First-principles data

[HSE06] α-TeO2, Ir on the Te site, site fraction 1/8: substitution energy = 2.68 eV
[r2SCAN] BiCu2YO2Se2 (P4mm), Ti on the Y site, site fraction 1/4: substitution energy = 2.75 eV
[vdW-DF-C09] intermetallic Y2RuNiGa4 (Amm2), La on the Y site (next to 10 Ga and 3 Ni), site fraction 1/8 (remark: doubtful: it includes the strain energy of another functional's geometry): substitution energy = 0.54 eV
[MACE-MPA-0+D3(BJ) (machine-learned potential)] 3R-GaSe, Ru on the Ga site (site 2 of 2), site fraction 1/14: substitution energy = 2.56 eV